Computed values

We ran CHGNet 0.3.0 (machine-learned potential) on Cd2SSe (space group I41/amd) (+1.5% biaxial strain in the (001) plane) and found that its energy difference ΔE with respect to the unstrained lattice is 2.215 meV atom⁻¹ and its half-trace of the in-plane stress tensor (compression negative) is 0.844 GPa.

When ZrS2 (space group P63mc, hexagonal) (+1.2% [0001] uniaxial strain) is calculated with r2SCAN+D3(BJ), the energy difference ΔE with respect to the unstrained lattice is 0.252 meV atom⁻¹ and the uniaxial stress σ (positive in tension) is 0.379 GPa.

When IrAsTe (space group Pmn21, orthorhombic) (+2% equibiaxial strain in (100), other strain components zero) is calculated with r2SCAN meta-GGA, the energy difference ΔE with respect to the unstrained lattice is 16.71 meV atom⁻¹ and the half-trace of the in-plane stress tensor (compression negative) is 6.154 GPa.

We ran OFR2 on Mg2Cd3S3Se2 (space group R3m) (+1.5% biaxial strain in the (0001) plane) and found that its energy difference ΔE with respect to the unstrained lattice is 2.464 meV atom⁻¹ and its half-trace of the in-plane stress tensor (compression negative) is 1.354 GPa.

When ZnN6 (space group P21/c, monoclinic) (biaxial ε∥ = +2%, (001) plane) is calculated with r2SCAN+D3(BJ)-ATM, the energy difference ΔE with respect to the unstrained lattice is 1.415 meV atom⁻¹ and the half-trace of the in-plane stress tensor (compression negative) is 0.821 GPa.

We ran GFN1-xTB (tight binding) on GeSi3 (space group Cmcm) (-2.25% biaxial strain in the (001) plane, other dimensions held) and found that its energy difference ΔE with respect to the unstrained lattice is 14.75 meV atom⁻¹ and its half-trace of the in-plane stress tensor (compression negative) is -4.914 GPa.

We ran PET-MAD-S 1.6 (machine-learned potential) on brownmillerite Sr2In2O5 (space group Ima2) (-1.6% uniaxial strain along [100]) and found that its energy difference ΔE with respect to the unstrained lattice is 1.338 meV atom⁻¹ and its uniaxial stress σ (positive in tension) is -1.738 GPa.

When wurtzite CdS (space group P63mc, hexagonal) (biaxial ε∥ = +0.5%, (11-20) plane) is calculated with Stillinger-Weber (force field), the energy difference ΔE with respect to the unstrained lattice is 0.512 meV atom⁻¹ and the half-trace of the in-plane stress tensor (compression negative) is 0.658 GPa.

When LaYMo2N6 (space group Amm2, orthorhombic) (-2.25% equibiaxial strain in (010), other strain components zero) is calculated with DFT (PBEsol), the energy difference ΔE with respect to the unstrained lattice is 13.89 meV atom⁻¹ and the half-trace of the in-plane stress tensor (compression negative) is -7.378 GPa.

We ran PET-OMAD-S (machine-learned potential) on CrB-type YGe (biaxial ε∥ = -1.6%, (001) plane) and found that its energy difference ΔE with respect to the unstrained lattice is 5.589 meV atom⁻¹ and its half-trace of the in-plane stress tensor (compression negative) is -2.561 GPa.

When GaAl5PAs5 (space group P3m1, trigonal) (biaxial ε∥ = -1.2%, (0001) plane) is calculated with r2SCAN meta-GGA, the energy difference ΔE with respect to the unstrained lattice is 3.745 meV atom⁻¹ and the half-trace of the in-plane stress tensor (compression negative) is -2.266 GPa.

We ran HSE06 hybrid DFT on CdGa4Bi4Te (space group R3m) (-1.5% biaxial strain in the (11-20) plane) and found that its energy difference ΔE with respect to the unstrained lattice is 4.337 meV atom⁻¹ and its half-trace of the in-plane stress tensor (compression negative) is -1.440 GPa.

We ran Stillinger-Weber (force field) on BC8 Si (-1.2% [111] uniaxial strain) and found that its energy difference ΔE with respect to the unstrained lattice is -0.427 meV atom⁻¹ and its uniaxial stress σ (positive in tension) is 0.525 GPa.

We ran PET-OMat-S (machine-learned potential) on Li2Ga2Se3Te (space group C2, monoclinic) (biaxial ε∥ = -1%, (010) plane) and found that its energy difference ΔE with respect to the unstrained lattice is 0.812 meV atom⁻¹ and its half-trace of the in-plane stress tensor (compression negative) is -0.525 GPa.

We ran r2SCAN meta-GGA on CsPb2F5 (space group I4/mmm, tetragonal) (uniaxially strained by +1.6% along [100], zero transverse strain) and found that its energy difference ΔE with respect to the unstrained lattice is 1.432 meV atom⁻¹ and its uniaxial stress σ (positive in tension) is 1.469 GPa.

When FeSi2 (space group Fm-3m) (+1% biaxial strain in the (111) plane) is calculated with MACE-MPA-0 (machine-learned potential), the energy difference ΔE with respect to the unstrained lattice is 1.678 meV atom⁻¹ and the half-trace of the in-plane stress tensor (compression negative) is 2.071 GPa.

When Al2AsSb (space group P3m1, trigonal) (biaxial ε∥ = -2.4%, (10-10) plane) is calculated with PET-MAD-S 1.6 (machine-learned potential), the energy difference ΔE with respect to the unstrained lattice is 11.65 meV atom⁻¹ and the half-trace of the in-plane stress tensor (compression negative) is -3.053 GPa.

When MoN2 (space group P-6m2) (+0.75% biaxial strain in the (0001) plane) is calculated with DFT-LDA, the energy difference ΔE with respect to the unstrained lattice is 2.043 meV atom⁻¹ and the half-trace of the in-plane stress tensor (compression negative) is 5.042 GPa.

When Be2SnSiAs4 (space group I-4) (+1.6% biaxial strain in the (110) plane) is calculated with r2SCAN meta-GGA, the energy difference ΔE with respect to the unstrained lattice is 5.590 meV atom⁻¹ and the half-trace of the in-plane stress tensor (compression negative) is 2.651 GPa.

We ran DFT (PBEsol) on Pb5Se4Te (space group C2/m, monoclinic) (+1.5% [001] uniaxial strain) and found that its energy difference ΔE with respect to the unstrained lattice is 0.927 meV atom⁻¹ and its uniaxial stress σ (positive in tension) is 0.684 GPa.

We ran DFT (PBEsol) on In2O3 (space group C2/m, monoclinic) (uniaxially strained by +3% along [100], zero transverse strain) and found that its energy difference ΔE with respect to the unstrained lattice is 6.522 meV atom⁻¹ and its uniaxial stress σ (positive in tension) is 5.347 GPa.

We ran PET-OMat-S+D3(BJ) (machine-learned potential) on AlBNP (space group Pmc21, orthorhombic) (biaxial ε∥ = -1.5%, (100) plane) and found that its energy difference ΔE with respect to the unstrained lattice is 6.295 meV atom⁻¹ and its half-trace of the in-plane stress tensor (compression negative) is -6.001 GPa.

When Cs3PS3 (space group R3m) (-1.5% uniaxial strain along [1-100]) is calculated with BLYP (remark: doubtful: it relaxed to a cell whose proportions differ from the given one's by over 8%), the energy difference ΔE with respect to the unstrained lattice is 0.094 meV atom⁻¹ and the uniaxial stress σ (positive in tension) is -0.089 GPa.

When Al2WO6 (space group P-31m, trigonal) (biaxial ε∥ = -1.2%, (0001) plane) is calculated with r2SCAN meta-GGA, the energy difference ΔE with respect to the unstrained lattice is 4.309 meV atom⁻¹ and the half-trace of the in-plane stress tensor (compression negative) is -6.274 GPa.